Calculated properties

Rb2NaPdF6 (#139) / HSE06 / theoretical band gap: 2.70 eV
AgNiCo2F8 (Cmmm) / r²SCAN+U / electron effective mass: 2.00 m_e
FrYCdS3 (Cmcm) / r²SCAN+rVV10 / electron effective mass: 0.43 m_e
Sc4CS3 (#65) / r²SCAN / elastic constant (C44): 73.7 GPa / elastic constant (C55): 107 GPa / elastic constant (C66): 68.5 GPa
UPdSb (#194) / r²SCAN / sizes of spin moments (with spin-orbit coupling, U): 2.59 μB / net spin moment (with spin-orbit coupling): 2.91 μB per formula unit
Sr(ClO4)2·9H2O (Cmcm) / r²SCAN+rVV10 / volume: 8.9 Å³/atom
Sc6NiSe2 (P-62m) / r²SCAN / mean Bader basin volume (Sc): 14.3 Å³ / mean Bader basin volume (Ni): 31.7 Å³ / mean Bader basin volume (Se): 29.3 Å³
Sc8Ni2Ru (#12) / r²SCAN / volume: 19.6 Å³/atom
KCuPuSe3 (Cmcm) / r²SCAN+rVV10 / electrons per atom (filled shells, K 3p): 6.0 / band centre from the valence band top (filled shells, K 3p): -13.73 eV / electrons per atom (filled shells, Cu 3d): 9.7 / band centre from the valence band top (filled shells, Cu 3d): -2.10 eV / electrons per atom (filled shells, Pu 6d): 2.5 / electrons per atom (filled shells, Pu 5f): 5.1
YHf2Zr3N6 (#12) / r²SCAN / reflectance (450 nm): 61 % / reflectance (550 nm): 88 % / reflectance (633 nm): 92 % / reflectance (650 nm): 92 %
beta-cuprous aluminum chloride / r²SCAN+rVV10 / quadrupole coupling size (Al): 0.531 MHz / highest NQR line (Al): 0.141 MHz
Rh2ZrAl (#139) / r²SCAN / theoretical band gap: 0.00 eV
C22H15NOS (#2) / r²SCAN+rVV10 / formation energy: 0.00 eV/atom
Ag7In4Ga (#12) / r²SCAN / formation energy: -0.01 eV/atom
ordered Cs1.5K0.5MnBr4 (#164) / r²SCAN+U+rVV10 / energy above hull: 69 meV/atom / density: 3.61 g/cm³
UFe2P2 (#139) / r²SCAN / elastic constant (C11): 269 GPa / elastic constant (C12): 84.2 GPa / elastic constant (C13): 81.3 GPa / elastic constant (C33): 216 GPa / elastic constant (C44): 106 GPa / elastic constant (C66): 62.2 GPa
Y2Fe4RhB4 (Fmmm) / r²SCAN / field gradient Vzz (Y): -7.98 ×10²¹ V/m² / field gradient's asymmetry (Y): 0.78 / field gradient Vzz (Rh): 9.12 ×10²¹ V/m² / field gradient's asymmetry (Rh): 0.02 / field gradient Vzz (B): 0.87 ×10²¹ V/m² / field gradient's asymmetry (B): 0.32
Y2MgRh5Ge2 (#127) / r²SCAN / nearest neighbours (Rh–Ge): 2.44 Å / nearest neighbours (Y–Ge): 2.80 Å / nearest neighbours (Mg–Rh): 2.81 Å
LaAgZn11 (#12) / r²SCAN (remark: metallic, and in good metals electrons carry most of the heat) / bulk over shear modulus: 1.77 / longitudinal sound speed: 4.51 km/s / transverse sound speed: 2.56 km/s / mean sound speed: 2.84 km/s / Debye temperature: 335 K / minimum lattice thermal conductivity: 0.84 W/(m K)
Ag7Ga2 (P-31m) / r²SCAN / states at the Fermi level per eV per atom of its element (Ag 4d): 0.050 / states at the Fermi level per eV per atom of its element (Ga 4s): 0.11 / states at the Fermi level per eV per atom of its element (Ga 4p): 0.52
VPt12Zn3 (#123) / r²SCAN / nearest neighbours (Pt–Pt): 2.72 Å / nearest neighbours (V–Pt): 2.72 Å / nearest neighbours (Pt–Zn): 2.73 Å
YCuAl3 (#107) / r²SCAN / electrons per atom (filled shells, Y 4d): 2.2 / band centre from the Fermi level (filled shells, Y 4d): -2.16 eV / electrons per atom (filled shells, Cu 3d): 9.7 / band centre from the Fermi level (filled shells, Cu 3d): -3.92 eV / electrons per atom (filled shells, Al 3p): 2.3 / band centre from the Fermi level (filled shells, Al 3p): -3.27 eV
Tb2RuGe2 (#12) / HSE06 (remark: 4f levels left out) / theoretical band gap: 0.00 eV
Ba3Pd4Ga4 (#217) / r²SCAN / interband ε2 (0.5 eV): 75 / interband ε2 (0.75 eV): 53 / interband ε2 (1 eV): 39 / interband ε2 (1.25 eV): 22 / interband ε2 (1.5 eV): 16 / interband ε2 (2 eV): 9.2